MgLu2SnO6 (space group R-3, #148); OFR2; effective mass of electrons 0.37 m_0
TiSnTaSe6 (space group P3m1, #156); rVV10; stiffness matrix element C33 44.85 GPa; stiffness matrix element C44 10.37 GPa; Poisson's ratio (Voigt–Reuss–Hill average) 0.266